First-principles data

Formula & Symmetry & System & Functional & Remark & Result \\
\hline
monoclinic ZrO2 & P21/c & N on O's site next to Si on Zr's site, charge +2, spin 1/2, on the O site with 3 Zr at a mean 2.09 Å, about C1 symmetry, nucleus: O with 3 Zr at 2.05 to 2.15 Å, 2.69 Å from the atom with the most spin & r2SCAN on HSE06 geometries & the sign means little, as η is near 1 & quadrupole coupling eQVzz/h of ¹⁷O 0.76 MHz \\
α-aluminum(III) oxide & - & substitutional Sc on the Al site, charge -1, spin 1/2, about C1 symmetry, nucleus: O with 3 Al at 1.81 to 1.95 Å and 1 Sc at 2.19 Å, 2.19 Å from the atom with the most spin, the 3rd highest in isotropic coupling's size of 3 such & r2SCAN on HSE06 geometries & - & quadrupole coupling eQVzz/h of ¹⁷O 2.77 MHz; net spin on the atom (in its Voronoi cell) 0.017 electrons \\
monoclinic hafnium(IV) oxide & - & N–Ca complex (N_O–Ca_Hf), charge -2, spin 1/2, on the O site with 4 Hf at a mean 2.20 Å, about C1 symmetry, nucleus: O with 3 Hf at 2.11 to 2.16 Å and 1 Ca at 2.28 Å, 2.76 Å from the atom with the most spin & r2SCAN on HSE06 geometries & - & quadrupole coupling eQVzz/h of ¹⁷O 1.62 MHz; net spin on the atom (in its Voronoi cell) 0.023 electrons \\